Computed values

* HfRuI6 in P-31m, +1.5% biaxial strain in the (0001) plane: PET-MAD-S 1.6+D3(BJ) (machine-learned potential) (remark: without LO-TO splitting) ω_max(Γ) 196 cm⁻¹
* hexagonal As1 Cl1 Te1 in P6_3mc, #186: HSE06+D3 (remark: without LO-TO splitting) ω_max(Γ) 269 cm⁻¹
* tetragonal Ga1 In1 Ti2 in P4/mmm, #123: optB86b-vdW (remark: without LO-TO splitting) ω_max(Γ) 261 cm⁻¹
* Ag3CuCl4 in I-42m, +3.6% biaxial strain in the (100) plane, other dimensions held: r²SCAN (remark: without LO-TO splitting) ω_max(Γ) 206 cm⁻¹